DFT results

Calculations on Fe2 N1 S3 (Pm) with MS1 (remark: doubtful: it includes the strain energy of another functional's geometry) yield a mixing enthalpy with respect to Pnnm FeN2 and Pnnm FeS2 of 182.3 meV atom⁻¹.